Relaxed structures from a DFT study of Li on Zn's site at the perfect screw dislocation in ZnS (F-43m)

They can include metastable forms and reference structures, such as a clean host or a free molecule. Learned potentials proposed many of the starting structures, and made any amorphous part.

The defect in the dipole's cell (LiS288Zn287, charge +1), relaxed in r2SCAN:
576
Lattice="20.1315 -18.6379 1.9058 19.5898 18.6379 -1.9058 0 0 15.2456" pbc="T T T"
Zn 27.186 9.74 -0.752
Zn 24.981 6.631 -0.665
Zn 13.942 9.665 -0.68
S 24.98 8.964 -0.609
S 13.942 11.992 -0.627
S 22.782 5.843 -0.549
Zn 18.36 6.574 -0.535
S 18.36 8.907 -0.538
Zn 20.556 9.703 -0.517
S 20.546 12.034 -0.396
Zn 16.131 12.777 -0.433
Zn 22.74 12.831 -0.434
S 16.097 15.1 -0.184
S 22.693 15.161 -0.205
Zn 18.277 15.905 -0.132
S 1.876 -0.384 0.165
Zn 4.056 0.425 0.217
Zn 37.17 0.356 0.248
S 34.985 -0.451 0.338
Zn 11.917 -2.744 0.399
S 8.467 -0.35 0.412
S 4.028 2.75 0.445
Zn 32.723 3.444 0.635
Zn 6.217 3.536 0.621
S 29.789 -3.512 0.696
Zn 30.505 0.327 0.738
S 6.222 5.864 0.67
Zn 29.686 -5.801 0.846
S 30.52 2.667 0.834
S 32.713 5.783 0.783
Zn 8.428 6.61 0.889
Zn 28.298 6.608 1.014
Zn 10.637 9.687 0.976
Zn 9.793 -5.765 1.125
S 10.654 2.681 1.067
S 12.849 5.782 1.126
S 28.29 8.945 1.126
Zn 10.631 0.353 1.16
S 26.09 5.851 1.223
S 15.052 8.886 1.239
S 7.59 -6.56 1.306
Zn 12.862 3.445 1.269
Zn 26.096 3.519 1.257
Zn 15.052 6.555 1.28
Zn 23.867 9.732 1.313
S 9.807 -3.431 1.361
S 28.334 -0.396 1.424
S 17.285 2.682 1.44
S 23.9 2.74 1.439
S 19.472 5.812 1.377
Zn 21.669 6.607 1.358
S 21.668 8.94 1.381
Zn 17.249 9.674 1.365
S 23.858 12.065 1.449
Zn 19.48 3.48 1.479
S 17.241 12.004 1.469
Zn 19.432 12.802 1.523
Zn 31.814 -2.796 1.579
Zn 5.288 -2.666 1.635
S 15.129 -0.456 1.568
S 21.749 -0.385 1.724
Zn 17.316 0.352 1.651
Zn 23.937 0.412 1.655
Zn 21.573 15.936 1.731
S 19.388 15.129 1.753
S 19.667 -3.507 2.056
Zn 15.255 -2.762 2.074
Zn 21.853 -2.704 2.073
S 5.165 -0.359 2.105
S 38.299 -0.415 2.123
Zn 0.762 0.392 2.093
S 26.29 -3.451 2.207
Zn 19.749 -15.154 2.321
S 17.519 -6.633 2.348
Zn 19.71 -5.836 2.288
S 13.084 -3.555 2.31
Zn 28.475 -2.667 2.318
Zn 33.84 0.314 2.298
Zn 7.334 0.448 2.32
S 17.557 -15.952 2.368
S 19.744 -12.821 2.43
Zn 21.938 -12.025 2.443
S 21.942 -9.692 2.426
Zn 17.524 -8.965 2.448
S 24.139 -6.567 2.356
Zn 15.326 -12.084 2.532
Zn 24.14 -8.9 2.493
Zn 26.345 -5.785 2.465
S 31.673 -0.523 2.513
S 33.833 2.657 2.51
S 7.332 2.766 2.538
S 15.327 -9.75 2.579
Zn 13.105 -5.872 2.554
S 28.558 -9.695 2.686
Zn 31.608 6.579 2.715
S 30.782 -6.629 2.789
Zn 29.411 3.473 2.778
S 9.538 5.814 2.826
Zn 10.903 -8.92 2.861
Zn 9.534 3.479 2.929
S 29.404 5.811 2.89
S 11.743 8.9 2.912
S 10.902 -6.584 2.985
Zn 11.745 6.568 3.012
S 27.207 2.744 3.149
Zn 24.981 6.628 3.141
Zn 13.949 9.652 3.139
Zn 27.185 9.739 3.058
Zn 32.974 -5.886 3.189
Zn 6.47 -5.789 3.243
S 11.804 -0.519 3.216
S 13.968 2.653 3.207
S 16.161 5.781 3.202
S 24.98 8.961 3.199
S 13.95 11.977 3.202
Zn 27.221 0.418 3.337
Zn 16.166 3.446 3.324
Zn 22.788 3.511 3.341
S 22.781 5.842 3.259
Zn 18.359 6.574 3.276
S 18.358 8.907 3.273
Zn 20.555 9.703 3.294
Zn 8.586 -2.622 3.422
Zn 13.979 0.31 3.425
S 20.594 2.715 3.396
S 20.544 12.034 3.416
Zn 16.137 12.771 3.384
Zn 22.739 12.832 3.377
S 32.972 -3.572 3.46
S 6.418 -3.451 3.492
S 18.444 -0.417 3.586
S 25.039 -0.365 3.583
Zn 20.631 0.388 3.608
S 16.103 15.094 3.641
S 22.692 15.161 3.607
Zn 35.133 -2.759 3.657
Zn 18.28 15.905 3.685
Zn 18.552 -2.735 3.94
S 16.372 -3.54 3.997
S 22.975 -3.474 4.007
S 1.877 -0.383 3.977
Zn 4.056 0.426 4.028
Zn 25.164 -2.669 4.066
Zn 37.177 0.356 4.061
S 20.862 -15.918 4.214
S 20.825 -6.599 4.206
Zn 16.408 -5.866 4.25
Zn 23.02 -5.805 4.241
Zn 11.916 -2.744 4.21
S 34.994 -0.455 4.152
S 8.467 -0.35 4.224
Zn 16.439 -15.188 4.294
Zn 23.051 -15.118 4.26
Zn 18.632 -12.061 4.342
Zn 20.83 -8.932 4.325
S 4.029 2.751 4.257
S 16.436 -12.853 4.422
S 23.049 -12.787 4.351
S 18.635 -9.727 4.352
S 25.251 -9.667 4.417
S 14.218 -6.648 4.448
S 27.456 -6.558 4.413
S 29.682 -3.448 4.415
Zn 32.727 3.447 4.447
Zn 6.218 3.538 4.432
Zn 25.245 -12 4.467
Zn 14.217 -8.978 4.498
Zn 30.512 0.343 4.543
S 6.223 5.867 4.481
Zn 27.456 -8.895 4.563
Zn 29.663 -5.773 4.625
S 30.521 2.677 4.646
S 32.714 5.785 4.595
S 12.011 -9.721 4.736
Zn 8.43 6.613 4.702
Zn 28.297 6.608 4.823
Zn 10.631 9.714 4.78
Zn 9.793 -5.765 4.936
S 10.654 2.68 4.88
S 12.851 5.78 4.945
S 28.29 8.945 4.936
Zn 10.631 0.352 4.972
S 26.089 5.854 5.032
S 7.59 -6.561 5.116
Zn 12.863 3.442 5.085
Zn 26.092 3.523 5.064
Zn 15.055 6.55 5.096
S 15.055 8.881 5.058
Zn 23.867 9.733 5.121
S 9.806 -3.431 5.172
S 17.285 2.682 5.25
S 23.897 2.744 5.249
S 19.472 5.811 5.187
Zn 21.669 6.607 5.168
S 21.669 8.939 5.191
Zn 17.252 9.67 5.18
S 28.337 -0.366 5.264
Zn 19.479 3.48 5.29
S 17.243 12 5.287
S 23.859 12.066 5.259
Zn 19.433 12.8 5.337
Zn 5.287 -2.665 5.446
Zn 31.782 -2.748 5.354
S 15.128 -0.456 5.378
S 21.744 -0.385 5.535
Zn 17.314 0.351 5.462
Zn 23.928 0.419 5.473
Zn 21.572 15.935 5.545
S 19.388 15.127 5.57
S 19.668 -3.507 5.866
Zn 15.254 -2.763 5.884
Zn 21.855 -2.703 5.885
S 5.165 -0.358 5.917
S 38.302 -0.415 5.937
Zn 0.764 0.392 5.906
S 26.286 -3.446 6.03
Zn 19.749 -15.153 6.132
Zn 19.711 -5.836 6.099
S 13.083 -3.555 6.12
Zn 33.842 0.312 6.106
Zn 7.334 0.449 6.131
S 17.558 -15.952 6.179
S 19.744 -12.821 6.241
S 21.942 -9.691 6.238
S 17.52 -6.632 6.159
S 24.136 -6.566 6.17
Zn 28.459 -2.624 6.151
Zn 15.327 -12.082 6.343
Zn 21.938 -12.025 6.254
Zn 17.525 -8.965 6.26
Zn 24.139 -8.9 6.306
Zn 26.337 -5.782 6.286
S 31.667 -0.517 6.319
S 33.833 2.654 6.321
S 7.333 2.768 6.349
S 15.328 -9.749 6.391
Zn 13.104 -5.872 6.365
S 28.559 -9.689 6.5
Zn 31.608 6.582 6.527
S 30.765 -6.59 6.578
Zn 29.406 3.479 6.591
S 9.539 5.818 6.637
Zn 10.903 -8.92 6.672
Zn 9.535 3.482 6.741
S 29.404 5.816 6.701
S 11.736 8.918 6.718
S 10.902 -6.584 6.796
Zn 11.742 6.582 6.822
Zn 24.978 6.635 6.948
Zn 27.185 9.741 6.868
Zn 32.967 -5.872 6.998
S 11.805 -0.519 7.028
S 13.97 2.651 7.02
S 27.2 2.761 6.962
S 16.165 5.777 7.016
S 24.98 8.967 7.009
Zn 13.945 9.659 6.95
S 13.94 11.985 7.01
Zn 6.47 -5.788 7.053
Zn 16.168 3.443 7.137
S 22.78 5.845 7.069
Zn 18.362 6.572 7.089
S 18.363 8.904 7.086
Zn 20.559 9.701 7.106
Zn 8.587 -2.622 7.233
Zn 13.981 0.309 7.238
Zn 27.208 0.44 7.166
S 20.592 2.716 7.207
Zn 22.784 3.514 7.152
S 20.548 12.032 7.227
Zn 16.131 12.773 7.197
Zn 22.741 12.83 7.188
S 32.94 -3.559 7.251
S 6.419 -3.45 7.302
S 18.44 -0.417 7.396
S 25.031 -0.359 7.396
Zn 20.626 0.388 7.419
S 22.695 15.16 7.418
Zn 35.111 -2.761 7.468
S 16.089 15.095 7.451
Zn 18.27 15.903 7.497
Zn 18.551 -2.736 7.75
S 16.371 -3.54 7.808
S 22.974 -3.472 7.819
S 1.877 -0.384 7.79
Zn 4.056 0.426 7.84
Zn 25.164 -2.663 7.895
Zn 37.174 0.355 7.872
S 20.863 -15.918 8.025
S 20.824 -6.598 8.018
Zn 11.917 -2.744 8.021
S 34.989 -0.456 7.964
S 8.468 -0.349 8.034
Zn 16.439 -15.189 8.106
Zn 23.051 -15.118 8.072
Zn 20.83 -8.932 8.137
Zn 16.408 -5.866 8.061
Zn 23.018 -5.801 8.056
S 4.029 2.751 8.068
S 16.436 -12.854 8.233
S 23.049 -12.787 8.163
Zn 18.632 -12.061 8.154
S 18.635 -9.727 8.163
S 25.25 -9.666 8.229
S 27.452 -6.553 8.227
S 29.657 -3.425 8.201
Zn 6.218 3.538 8.244
Zn 25.245 -11.999 8.279
Zn 14.218 -8.977 8.31
S 14.218 -6.648 8.259
Zn 32.727 3.448 8.258
S 6.223 5.867 8.292
Zn 27.454 -8.89 8.378
Zn 29.654 -5.754 8.432
Zn 30.487 0.353 8.37
S 32.714 5.787 8.405
S 12.011 -9.719 8.548
S 30.519 2.684 8.456
Zn 8.429 6.615 8.514
Zn 28.297 6.615 8.633
Zn 10.624 9.73 8.591
Zn 9.793 -5.764 8.747
S 10.654 2.682 8.69
S 28.291 8.952 8.748
Zn 10.632 0.353 8.783
S 12.851 5.783 8.751
S 26.085 5.873 8.841
S 7.591 -6.559 8.927
Zn 12.863 3.445 8.894
Zn 26.079 3.546 8.869
Zn 15.055 6.553 8.906
S 15.055 8.883 8.865
Zn 23.869 9.732 8.934
S 9.807 -3.43 8.983
S 19.475 5.81 9
Zn 21.672 6.607 8.981
S 21.671 8.939 9.004
Zn 17.253 9.671 8.99
S 28.325 -0.364 9.068
S 17.287 2.681 9.063
S 23.892 2.748 9.059
Zn 19.482 3.479 9.104
S 17.244 12 9.094
S 23.86 12.066 9.072
Zn 19.434 12.8 9.147
Zn 31.768 -2.738 9.165
S 15.13 -0.457 9.191
Zn 5.289 -2.666 9.257
S 21.736 -0.384 9.344
Zn 17.317 0.351 9.275
Zn 23.92 0.421 9.288
S 19.39 15.126 9.375
Zn 21.574 15.935 9.353
S 19.663 -3.508 9.676
Zn 15.256 -2.763 9.696
Zn 21.85 -2.702 9.696
S 5.165 -0.359 9.728
S 38.297 -0.417 9.749
Zn 0.761 0.39 9.718
S 26.292 -3.438 9.841
Zn 19.749 -15.154 9.943
Zn 19.71 -5.835 9.911
S 13.084 -3.554 9.932
Zn 33.835 0.314 9.917
Zn 7.335 0.449 9.942
S 17.558 -15.953 9.99
S 21.943 -9.691 10.049
S 17.519 -6.633 9.97
S 24.135 -6.564 9.983
Zn 28.481 -2.629 10.014
S 19.745 -12.822 10.052
Zn 21.939 -12.025 10.066
Zn 17.525 -8.965 10.071
Zn 24.139 -8.896 10.119
Zn 26.337 -5.77 10.105
S 31.661 -0.511 10.129
S 33.834 2.657 10.131
Zn 15.327 -12.082 10.155
S 15.328 -9.748 10.202
Zn 13.105 -5.871 10.176
S 7.333 2.768 10.161
S 28.557 -9.687 10.311
Zn 31.611 6.586 10.338
S 30.749 -6.574 10.388
Zn 29.406 3.49 10.403
S 9.539 5.818 10.448
Zn 10.904 -8.917 10.483
S 29.405 5.827 10.511
S 11.737 8.918 10.519
S 10.903 -6.581 10.607
Zn 9.535 3.482 10.552
Zn 11.743 6.583 10.629
Zn 27.186 9.741 10.682
Zn 32.953 -5.863 10.807
S 11.805 -0.518 10.839
S 13.97 2.652 10.83
S 27.193 2.797 10.759
S 16.164 5.779 10.826
Zn 24.981 6.634 10.768
S 24.981 8.967 10.824
Zn 13.944 9.664 10.757
S 13.942 11.988 10.811
Zn 6.472 -5.788 10.865
Zn 16.168 3.445 10.948
S 22.782 5.845 10.884
Zn 18.362 6.573 10.9
S 18.362 8.905 10.897
Zn 20.558 9.701 10.918
Zn 8.588 -2.622 11.045
Zn 13.981 0.31 11.049
Zn 27.192 0.483 10.959
S 20.596 2.716 11.021
Zn 22.789 3.514 10.967
S 20.547 12.033 11.039
Zn 16.132 12.774 11.002
Zn 22.741 12.83 11
S 32.923 -3.555 11.06
S 6.419 -3.45 11.114
S 18.443 -0.416 11.211
S 25.025 -0.365 11.196
Zn 20.631 0.388 11.234
S 16.1 15.096 11.249
S 22.694 15.16 11.229
Zn 35.096 -2.76 11.281
Zn 18.277 15.905 11.302
S 16.372 -3.54 11.62
S 22.967 -3.471 11.623
Zn 18.553 -2.735 11.562
S 1.876 -0.384 11.6
Zn 25.174 -2.681 11.729
Zn 4.056 0.426 11.652
Zn 37.167 0.353 11.684
S 20.861 -15.92 11.837
S 20.823 -6.599 11.829
Zn 11.918 -2.743 11.833
S 34.981 -0.454 11.776
S 8.468 -0.35 11.846
Zn 16.44 -15.189 11.916
Zn 23.05 -15.119 11.883
Zn 20.83 -8.931 11.948
Zn 16.409 -5.865 11.872
Zn 23.018 -5.797 11.87
S 4.029 2.75 11.88
S 16.437 -12.853 12.044
S 23.049 -12.788 11.974
Zn 18.633 -12.061 11.965
S 18.635 -9.727 11.974
S 25.25 -9.668 12.04
S 27.45 -6.555 12.037
S 29.622 -3.392 12.018
Zn 25.245 -12 12.09
Zn 14.22 -8.975 12.121
S 14.219 -6.646 12.07
Zn 6.218 3.538 12.055
Zn 32.735 3.458 12.068
S 6.223 5.867 12.104
Zn 27.452 -8.886 12.191
Zn 29.632 -5.693 12.24
Zn 30.457 0.377 12.183
S 32.718 5.795 12.217
S 30.53 2.708 12.264
Zn 8.43 6.616 12.325
S 12.012 -9.715 12.359
Zn 28.299 6.612 12.449
Zn 10.629 9.73 12.393
S 10.654 2.682 12.501
Zn 9.794 -5.764 12.559
Zn 10.632 0.353 12.594
S 12.851 5.783 12.559
S 28.291 8.949 12.561
S 7.591 -6.558 12.739
Zn 12.863 3.446 12.704
Zn 26.093 3.532 12.696
S 26.089 5.863 12.66
Zn 15.054 6.555 12.715
S 15.053 8.886 12.674
Zn 23.868 9.732 12.748
S 9.807 -3.43 12.795
S 28.315 -0.317 12.792
S 19.474 5.811 12.812
Zn 21.671 6.607 12.794
S 21.67 8.94 12.816
Zn 17.251 9.673 12.8
S 17.287 2.682 12.875
S 23.899 2.746 12.874
Zn 19.482 3.48 12.915
S 17.243 12.002 12.903
S 23.859 12.066 12.884
Zn 31.703 -2.74 12.971
S 15.13 -0.456 13.003
Zn 19.433 12.801 12.957
Zn 5.289 -2.666 13.069
Zn 17.317 0.352 13.087
Zn 23.934 0.416 13.09
S 21.746 -0.384 13.16
S 19.39 15.128 13.186
Zn 21.573 15.935 13.165
S 19.666 -3.507 13.489
Zn 15.256 -2.762 13.508
Zn 21.856 -2.706 13.503
S 5.165 -0.359 13.54
Zn 0.761 0.391 13.528
S 26.302 -3.441 13.624
S 38.298 -0.416 13.558
Zn 19.711 -5.835 13.722
S 13.084 -3.554 13.744
Zn 33.826 0.312 13.73
S 17.555 -15.954 13.802
Zn 19.747 -15.156 13.755
S 17.52 -6.631 13.782
S 24.133 -6.574 13.793
Zn 7.335 0.448 13.754
S 19.743 -12.823 13.864
Zn 21.937 -12.027 13.877
S 21.94 -9.695 13.861
Zn 17.526 -8.963 13.882
Zn 24.137 -8.901 13.93
Zn 26.325 -5.733 13.9
Li 28.508 -2.545 13.934
S 31.645 -0.504 13.936
S 33.832 2.656 13.943
Zn 15.331 -12.078 13.966
S 15.33 -9.745 14.013
Zn 13.105 -5.871 13.988
S 7.333 2.767 13.972
S 28.56 -9.688 14.12
S 30.758 -6.579 14.18
Zn 29.411 3.478 14.215
Zn 31.609 6.582 14.15
Zn 10.904 -8.918 14.295
S 9.539 5.816 14.258
S 29.405 5.816 14.326
S 11.737 8.914 14.328
S 10.903 -6.582 14.419
Zn 9.535 3.481 14.363
Zn 11.743 6.58 14.438
Zn 32.956 -5.852 14.607
S 13.969 2.653 14.641
S 27.207 2.752 14.585
S 16.162 5.78 14.636
Zn 6.471 -5.788 14.677
S 11.805 -0.519 14.65
Zn 27.233 0.414 14.726
S 32.951 -3.542 14.84
S 20.596 2.716 14.833
Zn 16.167 3.446 14.759
Zn 22.79 3.512 14.777
S 6.419 -3.45 14.926
Zn 8.587 -2.622 14.856
Zn 13.98 0.31 14.859
S 18.444 -0.416 15.022
S 25.045 -0.364 15.01
Zn 20.632 0.387 15.043
Zn 35.114 -2.755 15.076
S 16.372 -3.539 15.432
S 22.968 -3.474 15.443
Zn 18.553 -2.735 15.374
Zn 25.17 -2.69 15.454
S 20.861 -15.919 15.648
S 20.823 -6.6 15.641
Zn 16.437 -15.19 15.729
Zn 23.05 -15.119 15.695
Zn 16.409 -5.865 15.684
Zn 23.018 -5.803 15.673
S 23.049 -12.788 15.785
Zn 18.632 -12.062 15.776
S 18.634 -9.727 15.786
Zn 20.829 -8.933 15.759
S 27.463 -6.555 15.839
S 16.436 -12.854 15.856
Zn 25.245 -12.001 15.901
S 25.251 -9.669 15.851
Zn 14.219 -8.977 15.933
S 14.219 -6.647 15.882
Zn 27.454 -8.885 15.996
S 12.011 -9.719 16.171
